Computed values

[MS2] tetragonal Mg5 Sc3 (I4/mmm, tetragonal): cell volume per atom = 22.7 Å^3/atom
[DFT-PBEsol] tetragonal Rh1 Ru1 (P4/nmm, tetragonal): cell volume per atom = 13.4 Å^3/atom
[MACE-MPA-0 (machine-learned potential)] SrNi4O8 (R-3m): cell volume per atom = 12.8 Å^3/atom
[vdW-DF2] LaPtGa (P63/mmc): cell volume per atom = 25.1 Å^3/atom
[DFT-r2SCAN] rhombohedral Al1 Ni1 P1 Se1 (R3m, rhombohedral): cell volume per atom = 19.5 Å^3/atom
[r2SCAN-L] tetragonal Hf1 Ni2 Si2 (I4/mmm, tetragonal), P = 5 GPa: cell volume per atom = 13.1 Å^3/atom
[DFT (LDA)] hexagonal In1 Rh3 (P63/mmc, hexagonal): cell volume per atom = 14.6 Å^3/atom
[DFT-r2SCAN] orthorhombic Al1 In1 Se2 Sr1 Te2 (Pnc2, orthorhombic): cell volume per atom = 32.5 Å^3/atom